DFT results

Within r²SCAN with half a core hole, an O atom (neighbours Ga at 1.77 Å (which has 4 O), Ga at 1.86 Å (4 O), In at 2.10 Å (5 O); 3.3 Å from the defect) at an O vacancy (charge +2; the missing O was bonded to 1 In and 2 Ga; nearest metals Ga at 2.1 Å, In at 2.2 Å, Ga at 2.4 Å, Zn at 3.0 Å and Ga at 3.0 Å) in amorphous InGaZnO₄ cooled from the melt at 270 K/ps (smeared by 1 eV, energy axis anchored to the peak position measured for ZnO) (remark: such values missed their lab check; a learned potential made the glass; includes a lasting rearrangement of the glass) is found to have an onset of the O K-edge absorption (where the cross-section reaches 0.25 Mb) of 532.87 eV, a centroid of the O K-edge absorption (over 528 to 548 eV) of 539.33 eV, a peak energy of the O K-edge absorption (1st of 3 peaks) of 535.3 eV, a peak energy of the O K-edge absorption (2nd of 3 peaks) of 537.7 eV and a peak energy of the O K-edge absorption (3rd of 3 peaks) of 546.8 eV. Within r2SCAN meta-GGA, the complex formed by a hydrogen interstitial and silicon replacing aluminum (Hᵢ–Si_{Al}) in α-aluminium oxide (charge 0, C1 symmetry, local vibrational mode: the 3rd highest of 3, a bend or wag of H across its bond to Si) (remark: the structure may be metastable in r2SCAN) is found to have a share of the mode's kinetic energy (on the defect's H) of 0.85, a share of the mode's kinetic energy (on an O 1.81 Å from the defect's Si) of 0.06, a share of the mode's kinetic energy (on the defect's Si) of 0.02 and an angle of the motion from the c axis (for the defect's H) of 65 degrees. Within r2SCAN meta-GGA, Mo on Hf's site in monoclinic HfO2 in P21/c (net spin 1 μB at charge +1 and 2 μB at charge 0) (remark: the host also self-traps holes; from an extrapolated curve; such barriers missed their lab check, and real ones can be far lower) is found to have a classical capture barrier from the configuration-coordinate curves (hole capture at charge 0) of 0.43 eV. Within transition-state theory on r²SCAN+rVV10, the reaction N-AlMeCl* + NH2 → N-AlCl(CH2)* + NH3 (hydrogen abstraction by a radical; following N-H* + AlMe2Cl → N-AlMeCl* + CH4; the grafted Al is bonded to one N and one NH2 of the surface) on NH₂/H-terminated AlN(10-10) (one NH₂ per surface Al, one H per surface N) (periodic cell with a 0.93 nm² cross section) (remark: not checked against measurements) is found to have a log10 of the rate of crossing the barrier in s⁻¹ (from the gas at 1 Torr, per free site, 100 °C) of 4.1, a log10 of the rate of crossing the barrier in s⁻¹ (from the gas at 1 Torr, per free site, 200 °C) of 3.8, a log10 of the rate of crossing the barrier in s⁻¹ (from the gas at 1 Torr, per free site, 300 °C) of 3.7, a log10 of the rate of crossing the barrier in s⁻¹ (from the gas at 1 Torr, per free site, 400 °C) of 3.6, a log10 of the rate constant of crossing the barrier in s⁻¹ (from the adsorbed state, 100 °C) of 10.2 and a log10 of the rate constant of crossing the barrier in s⁻¹ (from the adsorbed state, 200 °C) of 10.3. the reaction Al(N(CH3)2)2Br* → Al(N(CH3)2)Br* + N(CH3)2* on Al-terminated γ-TiAl(110) was studied in harmonic transition-state theory on optB88-vdW//rev-vdW-DF2 (remark: the same calculation in rev-vdW-DF2 missed its lab check on barriers), where its log10 of the forward rate constant in s⁻¹ (200 °C) equals 4.9, its log10 of the forward rate constant in s⁻¹ (300 °C) equals 6.4, its log10 of the forward rate constant in s⁻¹ (400 °C) equals 7.4, its log10 of the backward rate constant in s⁻¹ (300 °C, per site at unit coverages) equals 6.6 and its log10 of the reaction probability per collision from the gas (300 °C) equals 0.0. A surface Ti atom (bonded to 5 O; 0.9 Å below the surface's top heavy atom; one of 6 alike) of bare anatase TiO2(101) was studied in HSE06 ΔSCF on r²SCAN+rVV10 geometries (remark: less sure for a transition metal in a compound), where its core-level Ti 2p3/2 binding-energy shift (relative to the substrate's own line) equals -0.21 eV. The etch step (*Ge)2(*GeH)GeF + HF(g) + H2O(g) → (*Ge)2GeF2 + *GeH2 + H2O(g) (HF breaking the Ge-Ge dimer bond, with H2O as the proton's relay) on Ge(100)-(2×1), with one H on each dimer atom (1.28 nm² cell) was studied in HSE06-D3(BJ)//r²SCAN+rVV10 (remark: not checked against measurements), where its co-adsorption energy of both molecules before reaction (negative if bound) equals -0.86 eV, its reaction energy (from the separated reactants to the separated products) equals -0.50 eV, its reaction energy (from the separated reactants to the adsorbed products, before desorption) equals -0.80 eV and its desorption energy of the gaseous product equals 0.30 eV. Within PBE0-D3(BJ)//ωB97X-D3(BJ), the gas-phase ion-pair formation e⁻ + SiMe2(nPr) → SiMe(nPr)⁺ + CH3⁻ + e⁻ (remark: not checked against measurements) is found to have a thermochemical threshold energy at 0 K of 10.12 eV.